Simulation summary

crystal & symmetry & method & remark & energy of mixing from PdSe2 and PdS2 in the P-3m1 structure [meV/atom] \\
\hline
PdSeS & No. 156 & RPA@r²SCAN & - & 2.973 \\
ordered PdSe$_{1.5}$S$_{0.5}$ & No. 164 & PET-OMat-S (machine-learned potential) & doubtful: it includes the strain energy of another functional's geometry & 3.588 \\
ordered PdSe$_{0.25}$S$_{1.75}$ & No. 156 & HSE06+D3(BJ) & doubtful: it includes the strain energy of another functional's geometry & 2.365 \\
ordered PdSe$_{1.75}$S$_{0.25}$ & No. 156 & HSE06+D3(BJ) & doubtful: it includes the strain energy of another functional's geometry & 2.767 \\